Ca3GeO5 (P-43m) was studied in HSE06, where its electron band mass equals 0.42 mₑ.
Within r2SCAN, rhombohedral Al7NAs6 (No. 160) is found to have an electron band mass of 0.19 mₑ.
tetragonal NaLiS (No. 131) was studied in SCAN+rVV10, where its electron band mass equals 0.35 mₑ.
Rb2NbSeI2Br3 (Fmm2) was studied in PBEsol (remark: doubtful), where its electron band mass equals 1.00 mₑ.
rhombohedral LiCa2AgBr6 (No. 146) was studied in r2SCAN, where its electron band mass equals 0.41 mₑ.
Within TASK, monoclinic Tl2Li3I5 (No. 12) is found to have an electron band mass of 0.67 mₑ.
Within mBJ, rhombohedral CdHg2S2Se (No. 160) is found to have an electron band mass of 0.12 mₑ.
Within PBEsol, trigonal Ba2SrAl2MoO9 (No. 164) is found to have an electron band mass of 1.14 mₑ.
monoclinic calcium metaniobate (No. 12) was studied in r2SCAN, where its electron band mass equals 1.22 mₑ.
cubic calcium monoaluminate (No. 227) was studied in r2SCAN, where its electron band mass equals 0.38 mₑ.
Within PBEsol, Ga5P4Sb (I-4m2) is found to have an electron band mass of 0.13 mₑ.
Within rMS-RPBEl, orthorhombic Ba4SSe3 (No. 47) (remark: doubtful) is found to have an electron band mass of 0.45 mₑ.
rhombohedral RbKBaSnI6 (No. 146) was studied in PBEsol, where its electron band mass equals 0.85 mₑ.
Within r2SCAN, monoclinic BaCdSn2Se4 (No. 12) (remark: doubtful) is found to have an electron band mass of 0.25 mₑ.
Within PBEsol, tetragonal MgZnCuInS4 (No. 82) is found to have an electron band mass of 0.15 mₑ.
Sc6InN7 (R-3) was studied in EV93, where its electron band mass equals 0.38 mₑ.